orthorhombic Sb₂S₃(101) deposited on cubic Si(110), coincidence cell 3
functional: r2SCAN+rVV10
interfacial work of separation: 1.39 J m⁻²
minimum atom–atom distance between film and substrate: 2.15 angstrom
interface dipole Δ: 0.526 eV

Ga₀.₈₁₂₅In₀.₁₈₇₅Sb/Al₀.₇₅In₀.₂₅Sb interface, (001) orientation, at the in-plane lattice constant of InAs₀.₈₇₅Sb₀.₁₂₅
functional: HSE06 + spin-orbit coupling
conduction band offset (second layer relative to the first layer): 0.605 eV
valence band offset (first layer relative to the second layer): 0.303 eV
theoretical E_g(first layer): 0.404 eV
theoretical E_g(second layer): 1.31 eV